Computed values

According to r²SCAN+rVV10, C₆H₁₉N₇O₄ in P-1 has an electrons per atom (filled shells, N 2p) of 4.0 and a band centre from the valence band top (filled shells, N 2p) of -4.62 eV.
According to r2SCAN meta-GGA, Y2Ga4Al3 in Cmce has an interband ε2 (0.5 eV) of 110, an interband ε2 (0.75 eV) of 64, an interband ε2 (1 eV) of 45, an interband ε2 (1.25 eV) of 44, an interband ε2 (1.5 eV) of 40 and an interband ε2 (2 eV) of 31.
According to r²SCAN + spin-orbit coupling, Ce₂GeLaN₅ in I4/mcm has a r2SCAN gap with the coupling of 0.95 eV.
According to r2SCAN meta-GGA, YSc2Rh in Immm has a resistivity times mean free path along worst axis of 16.8 ×10⁻¹⁶ Ω m².
According to r²SCAN+U, RbTl2UBr6 in R3 has an energy above hull of 39 meV/atom and a density of 4.82 g/cm³.
At the r²SCAN+rVV10 level, CaZrSe3 in P63/mmc shows a states at the Fermi level per eV per atom of its element (Ca 3d) of 0.008, a states at the Fermi level per eV per atom of its element (Zr 4d) of 0.095 and a states at the Fermi level per eV per atom of its element (Se 4p) of 0.11.
At the r2SCAN meta-GGA level, CrNbZr in Imma shows a states at the Fermi level of 0.90 per eV per atom.
According to r2SCAN meta-GGA, GeNbTi₂ in P4/mmm has a mean Bader charge (Ti) of 0.96 e, a mean Bader charge (Nb) of -0.51 e and a mean Bader charge (Ge) of -1.40 e.
At the r²SCAN shifted to the HSE06 gap level, LaNpO₆Y in P-31c shows a refractive index at 589 nm (across c) of 2.09 and a refractive index at 589 nm (along c) of 1.96.
At the r2SCAN meta-GGA level, AsO₅Te in C2/c shows a plasma frequency of 1.48 eV, a rms Fermi velocity of 4.51 ×10⁵ m/s, a resistivity times mean free path of 107 ×10⁻¹⁶ Ω m², a lowest plasma frequency of 0.64 eV, a highest plasma frequency of 2.33 eV and a resistivity times mean free path along best axis of 45.6 ×10⁻¹⁶ Ω m².
According to r2SCAN meta-GGA, AlCuY in P-62m has a bulk modulus of 88 GPa.
According to r2SCAN meta-GGA, Ca₅GaIn₄ in P4/mmm has a wavelength (dip in reflectance) of 500 nm and a reflectance (dip in reflectance) of 48 %.